DFT results

crystal & symmetry & method & calculated bandgap [eV] & lab value \\
\hline
Ag2CdGeS4 & Pna21 & HSE06 & 2.04 & band gap = 2.32 eV (orthorhombic, Pna2_1) \\
HfZn₃ & No. 221 & r2SCAN & 0.00 & - \\
La₁₂AuTa₃O₂₈ & No. 10 & r2SCANh & 2.43 & - \\
Ba₂(BO₃)I & No. 164 & r2SCAN+rVV10 & 4.21 & - \\
VS (vanadium(II) sulfide) & No. 13 & r2SCAN+rVV10 & 0.90 & - \\
Ba₂MgGe₂O₇ & No. 113 & HSE06 & 5.53 & - \\
KLi₂NbS₄ & No. 121 & HSE06 & 3.03 & - \\
RhAlSb & No. 216 & PBEsol & 0.00 & - \\